First-principles data

At the transition-state theory on r2SCAN+rVV10 (no better than guessing on published processes) level, the initial uptake of MoCl5 after the inhibitor CF3COOH (100 Pa; a full layer wherever it stays) on bare TiN(100) versus amorphous SiO2 with 4.1 OH per nm² (precursor at 10 Pa) (remark: this method missed its lab check on sticking probabilities; first steps on ideal surfaces, not a film's selectivity; one patch of a glass that a learned potential made; the slab has a lower form; this approach missed its lab check on selectivity; uptake on TiN(100) may be too low) shows a log₁₀(r(TiN(100))/r(SiO$_2$)), T = 250 °C of -25.1.